At the DFT-r2SCAN level, a Zn atom (bonded to 4 O at 1.93 to 1.95 Å) in amorphous In-Zn-O with In:Zn = 1:2 (defect-free, quenched sample 1) (remark: such values missed their lab check; a learned potential made the glass; the sign means little, as η is near 1) shows a QCC C_Q for Zn-67 of 17.4 MHz and a quadrupole asymmetry parameter η of 0.94.
According to RPBE, a cluster of 3 Pd atoms on the bare TiN(100) surface (unreacted with the surface) (remark: the same calculation in r2SCAN+rVV10 missed its lab check) has an energy of the heaped or upright form less the flat-lying form of -0.04 eV.
At the transition-state theory on rev-vdW-DF2//r2SCAN+rVV10 level, the reaction Hhfac → hfac* + H* (by O-H scission, opening one of the surface's Si-O bonds; Hhfac = hexafluoroacetylacetone (enol)) on amorphous SiO2 with 4.1 OH per 100 Å² of surface (1.45 nm² cell, gas at 10 Pa) (remark: this method missed its lab check on sticking probabilities; one patch of a glass that a learned potential made; the product can fall back, so it assumes a further step that takes 1 s; the slab has a lower form; with estimated vibrations) shows a log10 of the site-normalised net rate (s⁻¹) at 150 °C, parallel reactions not considered of -16.6, a log10 of the site-normalised net rate (s⁻¹) at 250 °C, parallel reactions not considered of -16.6, a log10 of the site-normalised net rate (s⁻¹) at 350 °C, parallel reactions not considered of -16.6 and a log10 of the site-normalised net rate (s⁻¹) at 450 °C, parallel reactions not considered of -16.6.
At the DFT-r2SCAN level, an O atom (bonded to 4 Zn; 3.61 Å from the defect) at interstitial H (charge +1; as a hydroxyl; nearest metals Zn at 2.4 Å, Zn at 2.4 Å, Zn at 2.4 Å, Zn at 2.5 Å and Zn at 2.5 Å) in amorphous In-Zn oxide (In:Zn = 1:5) (remark: such values missed their lab check; a learned potential made the glass) shows a ¹⁷O C_Q of -2.54 MHz and a quadrupole asymmetry parameter η of 0.73.
According to HSE06 (partly with r2SCAN force constants) + T-matrix and Boltzmann transport, Mo replacing Ga in alpha-gallium sesquioxide (space group R-3c) (charge +3, no free-carrier scattering, 1e20 defects/cm³) (remark: the same calculation in r2SCAN missed its lab check on dopants that give free carriers; the defect's scattering is probably a little low; the change in the bonds probably reaches beyond the atoms calculated) has a mean phonon-defect scattering rate τ⁻¹ at a frequency of 1.5 THz of 4.7 ns⁻¹, a mean phonon-defect scattering rate τ⁻¹ at a frequency of 2 THz of 21 ns⁻¹, a mean phonon-defect scattering rate τ⁻¹ at a frequency of 3 THz of 150 ns⁻¹, a mean phonon-defect scattering rate τ⁻¹ at a frequency of 4 THz of 120 ns⁻¹, a mean phonon-defect scattering rate τ⁻¹ at a frequency of 6 THz of 130 ns⁻¹ and a mean phonon-defect scattering rate τ⁻¹ at a frequency of 8 THz of 150 ns⁻¹.
At the r2SCAN with HSE06 band edges + a hydrogenic model with r2SCAN's band mass level, Ga at a substitutional site in diamond-cubic germanium (space group Fd-3m) (in the growth that favours it most, with chemical potentials relative to the elements of 0 eV for Ga and 0 eV for Ge) (remark: an unsure finite-size correction; not checked against measurements) shows a defect formation energy at the valence band maximum (q = 0) of 0.17 eV.
At the r2SCAN (VASP) level, Sb_Ga at the (111) intrinsic stacking fault in gallium monophosphide (space group F-43m) (charge 0) shows a Bader charge on Sb at the site closest to the fault plane of 0.8 e, a closest antimony–phosphorus contact at the position nearest the plane of the fault of 2.654 Å, an off-site shift Δr(Sb) at the site closest to the fault of 0.07 Å, an antimony Bader net charge away from the fault (bulk-like site) of 0.7 e, a d_min(Sb–P) far from the fault of 2.642 Å and an off-center displacement of Sb far from the fault of 0.06 Å.
According to r2SCAN+rVV10//rev-vdW-DF2, the dissociation of adsorbed MoF3 into adsorbed MoF2 and F on Mo(110) (remark: this method puts whole depositions too far uphill) has a surface reaction energy ΔE, each adsorbate in its own cell of -0.51 eV.
At the r2SCAN+rVV10 level, the reaction OH* + aniline → NHPh* + H2O (surface group's replacement) on (0001)-oriented α-Al2O3 with a hydroxylated surface, 15.3 bridge-bonded OH per nm² (1.37 nm² cell) (remark: not checked against measurements; a higher saddle may lie on the way; a lower path may exist; the product isn't quite the equation's) shows an activation barrier from the adsorbed state of 2.91 eV, a transition-state energy relative to the separated reactants of 2.19 eV, a barrier for the back reaction of the adsorbed products of 0.81 eV and an Ea,overall incl. desorption (largest energy increase from any state to a later one) of 3.44 eV.
At the ωB97M-V/C-PCM//B3LYP-D4 level, H2O2-driven Ge–Si bond oxidation involving H3O⁺ in aqueous medium for a cluster mimicking SiGe (Ge(SiH3)(OH)2-SiH3) (3 further explicit waters, etchant at 1 mol/L, its parts already together, multistep oxidation) (remark: this method missed its lab check; the change with temperature is unreliable; ωB97M-V's barriers for Ge and SiGe are far above those from measured etch rates) shows a log10 of the pseudo-first-order Eyring rate constant per bond in s⁻¹ at 80 °C and 1 mol/L preassociated etchant of -0.2.
At the ωB97M-V//ωB97X-D3(BJ) level, the gas-phase dissociation Si(OH)(OEt)⁺ → Si(OH) + OEt⁺ (rearranged) (remark: not checked against measurements) shows a 0 K dissociation energy of 2.39 eV.
At the RPBE level, a dangling bond of N3≡Ga• type near the GaN(1-100)/SiO2 interface (0.7 Å into the GaN from interface 2, total charge 0, reaction: Ga• + H2 → Ga-H + H) (remark: one path at one site in one model; the end was held apart, and is no minimum; not checked against measurements) shows an EFS relative to neutral DB + H2(g) of 1.85 eV.
According to r2SCAN+rVV10, Y substituting for Zr at the 180° domain wall on (010) in ferroelectric orthorhombic (Pca2_1) ZrO2 (with the tetragonal pattern kept and the polar layers in register, charge -1, defect at (0, 0, 0) of the non-polar parent's cell, one defect per 54 Å² of wall) (remark: not checked against measurements; uncorrected for its images' field, which can attract the wall) has a binding energy between defect and domain wall, Eb > 0 for attraction of 0.149 eV and an absolute value of the defect energy difference between the two domains of 0.000 eV.
According to transition-state theory with Eckart tunneling on PBE0-D3(BJ)//ωB97X-D3(BJ), the addition RuOF4(g) + CH3OH(g) → Ru(CH3O)(OH)F4(g) (remark: not checked against measurements; spin-contaminated; needs a change of spin, so may be far slower; may be far slower at low pressure) has a common logarithm of the limiting high-pressure second-order rate constant in cm³/(molecule·s) at 100 °C via the triplet pathway of -23.2, a common logarithm of the limiting high-pressure second-order rate constant in cm³/(molecule·s) at 200 °C via the triplet pathway of -21.1, a common logarithm of the limiting high-pressure second-order rate constant in cm³/(molecule·s) at 300 °C via the triplet pathway of -19.7 and a common logarithm of the limiting high-pressure second-order rate constant in cm³/(molecule·s) at 400 °C via the triplet pathway of -18.7.
According to optB88-vdW//r2SCAN+rVV10, the reaction [C4H8O]* + Mo(PhEt)2 → [C4H8O]Mo(PhEt)* + PhEt (Mo(PhEt)2 = bis(ethylbenzene)molybdenum) at a full inhibitor layer of butanal (bound by butanal → C4H8O*; 0.9 per nm²) on non-crystalline Si3N4 with 4.3 surface NH2 and 4.3 surface NH per square nanometer (1.16 nm² cell) (remark: not checked against measurements; its edge-sharing tetrahedra may be unusually reactive; one patch of a glass that a learned potential made; the slab has a lower form) has a reaction energy before product desorption, relative to the separated reactants of -0.18 eV and a ΔE, separated reactants → separated products of 0.92 eV.
At the rev-vdW-DF2 level, CH3I_ads on nickel (111) shows a ZPE change on adsorption of 0 eV, a net Bader charge of the adsorbate of 0.14 e, an adsorbate-induced work function change, one adsorbate per 0.85 nm² of -1.09 eV and a highest-frequency harmonic mode of the adsorbate of 3103 cm⁻¹.
At the HSE06-D3(BJ)//r2SCAN+rVV10 level, the reaction O-H* + Hf(NMe2)4 → O-Hf(NMe2)3* + HNMe2 (Hf(NMe2)4 = tetrakis(dimethylamido)hafnium) at a full inhibitor layer of benzenethiol (bound by PhSH + OH* → C6H5S* + H2O; 4.2 per nm²) on amorphous HfO2 with 6.7 OH per nm² (1.19 nm² cell) (remark: not checked against measurements; from a constrained structure, not a true saddle; one patch of a glass that a learned potential made) shows a transition-state energy relative to the separated reactants of 2.33 eV, an Ea from the adsorbed state of 3.16 eV and an ETS(inhibited) − ETS(uninhibited), each at its best site of 4.39 eV.
At the CCSD(T)//ωB97X-D3(BJ) level, the reaction SiS2(g) + e⁻ → SiS(g) + S⁻(g) (remark: not checked against measurements) shows a 0 K thermochemical threshold energy of 1.31 eV.
At the LAK level, oxygen vacancy in W(110)/amorphous HfO2/W(110) capacitor stack (1.3 Å from the electrode's outer plane at interface 2, at a site bonded to 1 Hf + 3 W, 8.8×10¹³ per cm²) (remark: one site in one model; not checked against measurements) shows a formation energy at the Fermi energy of the electrode, using the O2 molecule as the chemical potential reference of 4.25 eV, an energy to transfer this site's O into an inner interstitial site of the electrode (negative if energetically favourable) of 4.91 eV and an energy to move O from this site to the nearer interface (negative if favorable) of -0.81 eV.
According to DFT-r2SCAN, a freestanding 3.02 nm (0001) film of molybdenum monophosphide (space group P-6m2) (19 atomic layers, both faces P-terminated) (remark: this method missed its lab check on elements' work functions) has a workfunction ϕ of 5.63 eV.
According to r2SCAN ΔSCF on r2SCAN+rVV10 geometries, an O atom (in C2H3O2; bonded to C, and to Ga of the surface; one of 2 alike) of reacted acetic acid (split into C2H3O2 (on Ga) and H (on N)) on clean GaN(10-10) (coverage 1.01 per nm²) (remark: not checked against measurements; other products may be lower) has an O 1s XPS chemical shift referenced to the O atom bonded to C in the free AcOH molecule of -0.66 eV, an initial-state component of the O 1s binding energy shift with respect to O bound to C in gaseous AcOH of 1.38 eV and a final-state term of ΔBE(O 1s) vs. gas-phase AcOH (reference O bonded to C) of -2.04 eV.
According to r2SCAN-D4/SMD//B3LYP-D4, the aqueous reaction of the HF2⁻ ion with ZrF3-NHZr(OH)3 (a model cluster for the oxidised surface of zirconium nitride) that breaks the Zr–N bond (3 further explicit waters, etchant at 1 mol/L, a path on which the metal first binds the new group) (remark: this method missed its lab check; includes the metal's uptake of water; the metal may hold too few waters; forms with a further bridge, which can be much lower, were left out) has a G(product complex) − G(separated reactants) at 25 °C of -301.8 kJ/mol.
According to RPBE//r2SCAN+rVV10, the etch step (*Si)2(*SiF)Si• + F2(g) → (*Si)2(*SiF)SiF + F(g) (the dangling bond taking F from F2) on F-terminated Si(100)-(2×1), one F per dimer atom (1.18 nm² cell) (remark: r2SCAN+rVV10 missed its lab check on barriers; no saddle was found; other bonds change too; semilocal DFT tends to lower or remove radicals' barriers; the path was followed in a higher electronic state) has an Ea,overall (largest rise from any state to a later one, incl. desorption) of 3.32 eV.
According to LAK on r2SCAN geometries, an In atom (bonded to 6 O at 2.11 to 2.26 Å) in a-InGaZnO (In:Ga:Zn = 3:1:1) (defect-free, quenched sample 2) (remark: such values missed their lab check, which had only other elements; a learned potential made the glass) has a ¹¹⁵In nuclear quadrupole coupling constant (C_Q) of 184 MHz.
According to DFT-HSE06, oxygen vacancy near the Al2O3/Al0.25Ga0.75N(0001) interface (3.0 Å into the amorphous Al2O3 from interface 1, the Ga face, (0001), of Al0.25Ga0.75N against Al2O3, at a site bonded to 4 Al) (remark: one site in one model; a lower structure may be missing; this method missed its lab check) has a (+2/+1) charge transition level above the VBM of Al0.25Ga0.75N of 3.22 eV, a (+2/+1) charge transition level below the CBM of Al0.25Ga0.75N of 0.49 eV, a (+2/+1) charge transition level above the a-Al2O3 VBM of 3.69 eV and a trap level (+2/+1) below EC of a-Al2O3 of 1.75 eV.
At the r2SCAN-D4//ωB97X-D3(BJ) level, gaseous W(NtBu) (name: (tert-butylimido)tungsten) (remark: not checked against measurements) shows a vertical IE of 6.24 eV, an adiabatic ionization potential of 6.22 eV, an EA (vertical) of 0.53 eV, an adiabatic electron affinity (AEA) of 0.72 eV and an E(neutral) − E(anion) at the anion's equilibrium geometry of 0.95 eV.
According to DFT-r2SCAN, an O atom (bonded to 2 In and 2 Zn; 3.24 Å from the defect) at interstitial H (charge -1; as H on metal; nearest metals Ga at 1.5 Å, Zn at 2.5 Å, In at 2.6 Å, Zn at 2.9 Å and In at 3.3 Å) in amorphous InGaZnO4 quenched at 270 K/ps (remark: not checked against measurements; a learned potential made the glass; usually not the lowest form at this charge; without the cell's charged background, about 0.2 eV higher per unit of positive charge; with the core hole its sign may differ) has an initial-state chemical shift of the O 1s binding energy from its mean in the defect-free film of -0.59 eV and an O 1s binding energy shift without final-state effects, relative to the same atom in the absence of the defect of -0.05 eV.
According to PBE0-D3(BJ), the gas-phase reaction GaMe2(OPh) → GaMe2 + OPh has a length of the Ga-O bond to the dissociating ligand before dissociation of 1.815 Å, a Σ(Wiberg-Mayer bond orders) to the leaving ligand of 0.76, a relaxed bond force constant k_relaxed for the bond that dissociates of 298 N/m, a q_Bader(LG), reactant (LG = leaving group) of -0.71 e and a non-ZPE-corrected dissociation energy to fragments in their unrelaxed geometries of 371 kJ/mol.
According to ωB97M-V/SMD//B3LYP-D4, the first-formed intermediate en route to Si-N bond rupture when H3PO4 attacks Si(OH)F2-NHSiH3 (a cluster representing silicon nitride) in water (3 further explicit waters, etchant at 1 mol/L, associative path; at this point: adduct) has a Si(central)–N(leaving) Wiberg index of 0.79, a charge of the central Si in Knizia's intrinsic atomic orbital scheme of 1.92 e and a partial charge on the leaving nitrogen from intrinsic atomic orbital analysis of -1.19 e.
According to r2SCAN+rVV10, the reaction H(surface) + HBr(g) → Br(surface) + H2(g) on Si0.5Ge0.5(100)-(2×1), with one H on each dimer atom, after replacing 6.5 H per nm² by Br (1.23 nm² cell) (remark: this method missed its lab check on metals; one random arrangement of the alloy) has an avg. reaction energy, zero to current coverage of -0.83 eV and an average reaction energy from 4.9 per nm² to this coverage of -0.70 eV.
At the rev-vdW-DF2 with HSE06 band edges level, Ga on Bi's site in Aurivillius-phase SrBi2Ta2O9 (space group Cmc21) (with the pure elements as reservoirs) (remark: not checked against measurements) shows an E_form (EF at midgap) of -0.11 eV and a favored charge state for the Fermi level at the gap center of 0.00 e.
At the DFT-r2SCAN level, Cu at the coincidence interface of Ru(0001) with β-Si3N4(0001) (one solute atom per 1.58 nm², matched at 25:3 surface cells, rotated by 30°, Si3N4 strained by 2.6% and 2.6%) (remark: this method missed its lab check; an idealized interface, with no sites tried inside the Si3N4; may not be fully relaxed) shows a solute-induced change in the work of separation per solute atom in the Rice-Wang model, solute on the Ru side after fracture (negative = embrittling) of 0.01 eV and a ΔW_sep per unit area, solute staying with the Ru slab on separation of 0.00 J m-2.